Computed values

With HSE12s+SOC, we obtain for the (100) Pt3Au2Cu4 surface (#12) (8.0 Å thick layer) an electronic DOS in a window of about ±0.2 eV centered on the Fermi energy of 0.298 states/eV per atom.

With r2SCAN, we obtain for the (110) surface of La5InSe4 (I4/m) (13.7 Å film) an electronic DOS in a window of about ±0.2 eV centered on the Fermi energy of 0.448 states/eV per atom.

With BEEF-vdW, we obtain for a two-dimensional (2D) nanosheet of Hf3Ta2Se10 (#12) (layer count 1) an electronic DOS in a window of about ±0.2 eV centered on the Fermi energy of 0.363 states/eV per atom.

Calculations on the (100) CaCuSn surface (#129) (6.7 Å thick layer) with r2SCAN (remark: doubtful) yield an electronic DOS in a window of about ±0.2 eV centered on the Fermi energy of 0.595 states/eV per atom.

With HSE06, we obtain for the (11-20) Ti4C2AsP surface (#187) (6.3 Å thick layer) an electronic DOS in a window of about ±0.2 eV centered on the Fermi energy of 0.455 states/eV per atom.

With HSE06, we obtain for HfNb3C2N2 (#8) an electronic DOS in a window of about ±0.2 eV centered on the Fermi energy of 0.302 states/eV per atom.

With rVV10, we obtain for a two-dimensional (2D) nanosheet of NbMn2S6 (#12) (2-layer) (remark: doubtful: the cells may differ in a second way, such as a distortion that only some of them made, so their differences needn't come from the stated change) an electronic DOS in a window of about ±0.2 eV centered on the Fermi energy of 0.413 states/eV per atom, a spin polarization near the Fermi level of -73.73 % and a largest local magnetic moment (spin contribution) of 2.670 Bohr magnetons.

With vdW-DF, we obtain for Fe2Pt2Pd5 (#12) an electronic DOS in a window of about ±0.2 eV centered on the Fermi energy of 0.847 states/eV per atom, a spin polarization near the Fermi level of -23.92 % and a largest local magnetic moment (spin contribution) of 3.116 Bohr magnetons.

With optB88-vdW, we obtain for Y2RhSn (#11) an electronic DOS in a window of about ±0.2 eV centered on the Fermi energy of 0.507 states/eV per atom.

With PBEsol, we obtain for ErAgSi (#189) an electronic DOS in a window of about ±0.2 eV centered on the Fermi energy of 2.556 states/eV per atom, a spin polarization near the Fermi level of -86.11 % and a largest local magnetic moment (spin contribution) of 2.628 Bohr magnetons.

With PBEsol, we obtain for the (110) FeW3 surface (#225) (4.4 Å thick layer) an electronic DOS in a window of about ±0.2 eV centered on the Fermi energy of 1.172 states/eV per atom and a spin polarization near the Fermi level of 20.97 %.

With r2SCAN, we obtain for the (001) SiSn surface (#69) (slab thickness 21.9 Å, H-passivated) an electronic DOS in a window of about ±0.2 eV centered on the Fermi energy of 0.033 states/eV per atom and a surface energy γ relative to the bulk crystal and gas-phase H2 of 0.819 J/m^2.

Calculations on the (100) TaW4 surface (#87) (7.1 Å thick layer) with PBEsol yield an electronic DOS in a window of about ±0.2 eV centered on the Fermi energy of 0.805 states/eV per atom.

With LDA, we obtain for RbCuTe3 (C2/c) (remark: doubtful) an electronic DOS in a window of about ±0.2 eV centered on the Fermi energy of 0.303 states/eV per atom.

Calculations on the (001) SrCu2In5 surface (#12) (12.1 Å thick layer) with PBEsol yield an electronic DOS in a window of about ±0.2 eV centered on the Fermi energy of 0.405 states/eV per atom.

With HSE06, we obtain for the (100) surface of LaRhNiP2 (P4/nmm) (12.2 Å film) an electronic DOS in a window of about ±0.2 eV centered on the Fermi energy of 0.261 states/eV per atom.